Simulation summary

revPBE predicts that BaReBi2 [I-4m2, #119] (remark: doubtful: it includes the strain energy of another functional's geometry) has a formation energy per atom of 0.12 eV per atom.
GFN1-xTB (tight binding) predicts that ZrMoSe4 [P-6m2, #187] (remark: doubtful: it relaxed to a cell whose proportions differ from the given one's by over 8%) has a Hill-averaged shear modulus G_H of 15.82 GPa, an isotropic Young's modulus in the Voigt–Reuss–Hill (VRH) scheme of 42.51 GPa, a C11 of 111.4 GPa, a C12 of 43.36 GPa and a C13 of 13.52 GPa.
PBE gives HfZrO4 [P-4m2] (+1.5% biaxial strain in the (001) plane) a mean electronic dielectric constant ε_∞ of 5.258.
PBE+U gives YV2F11 [I4/mcm, #140] a highest spin moment of any atom of 0.990 μB.
PBE+U gives Li4EuPt [Pmma, #51] a net magnetic moment μ of 0.00 μ_B/atom.
r2SCAN predicts that CoHfO3 [R-3, #148] has a calculated E_gap of 1.43 eV.
r2SCAN gives CuAu-ordered Ga2PAs (remark: without LO-TO splitting) a highest Γ-point phonon frequency of 357 cm-1.
PBE gives Ba2SrSn3O9 [P4/mmm, #123] a crystal density of 6.617 g/cm3, an average distance from each atom to its closest neighbor of 2.246 Å, a unit-cell parameter a of 4.163 Å, a length of lattice vector c of 12.49 Å and an average distance from the Sn site to its first coordination shell of 2.079 Å.
PBEsol gives antiperovskite Sc3InN a formation energy per atom of -1.25 eV per atom.
PBEsol predicts that HfSiC2 [P63mc, #186] has a unit-cell parameter a of 3.280 Å, a length of lattice vector c of 11.11 Å, a crystal density of 7.399 g/cm3 and an average distance from each atom to its closest neighbor of 1.964 Å.
PBE+D3(BJ) gives wurtzite GaAs [P63mc] a calculated E_gap of 0.41 eV. As measured, GaAs (F-43m) has a band gap of 1.43 eV (bulk).
HSE06@PBE gives W3MoS2Se6 [P3m1, #156] a calculated min. direct gap of 1.306 eV.